Calculated properties

r2SCAN+rVV10 run on surface of amorphous Al2O3, initially clean, with HCl adsorbed at an areal density of 7.2 nm⁻², 1.11 nm² supercell (remark: a rebuilt layer, which a real surface needn't reach; from a provisional projection; one patch of a glass that a learned potential made) finished: mean Cl-Al ICOHP (added Cl bonded to 1 Al) = -7.11 eV, mean Cl-Al bond order ICOBI (added Cl bonded to 1 Al) = 0.84
r2SCAN+rVV10 run on Cl/Al(100) with 9.4 Cl atoms nm⁻² adsorbed on the originally clean surface, 1.27 nm² supercell (remark: a rebuilt layer, which a real surface needn't reach; from a provisional projection) finished: mean Cl-Al ICOHP (added Cl bonded to 1 Al) = -7.27 eV, mean Cl-Al bond order ICOBI (added Cl bonded to 1 Al) = 0.93
r2SCAN+rVV10 run on AlN(0001) with 75% of the surface Al atoms terminated by NH2 and 25% by NH3, after replacement of 1.0 NH2/nm² with Cl, 1.00 nm² supercell (remark: from a provisional projection; the polar slab has an unscreened field) finished: mean Cl-Al ICOHP (added Cl bonded to 1 Al) = -5.71 eV, mean Cl-Al bond order ICOBI (added Cl bonded to 1 Al) = 0.64